a substitutional nitrogen impurity (N_O) in amorphous InGaZnO4 prepared by melt quenching at 270 K/ps (O site, original bond lengths 1.82 Å (Ga), 2.13 Å (In), 2.18 Å (In)) was studied in DD-PBE0 (remark: a learned potential made the glass; not checked against measurements, and a related check on crystals missed; a single hole may be bound too weakly; one site in one model), where its donor level (+/0) below Ec equals 1.42 eV, its acceptor level (0/−) below Ec equals 0.81 eV, its donor level (+/0) above Ev equals 1.87 eV and its acceptor level (0/−) above Ev equals 2.48 eV.